Formula & Space group & Theory & Absorption of a small sphere in water (400 to 700 nm) [μm²/μm³] & Absorption of a small sphere in water (700 to 1350 nm) [μm²/μm³] \\
\hline
Nb12Zn3Sn & Pmmm & r2SCAN & 12 & 4.1 \\
tetragonal Pd$_{4}$Au$_{4}$Zn & I4/mmm & r2SCAN & 20 & 5.3 \\